First-principles data

Q: What does r²SCAN+U give for tetragonal magnesium vanadium oxide MgV2O4 in I41/a (remark: not an altermagnet)?
A: The transport spin polarization for the optimal current direction is 0.00 %, the maximum altermagnetic spin splitting is 0.00 eV and the average AM spin splitting is 0.000 eV.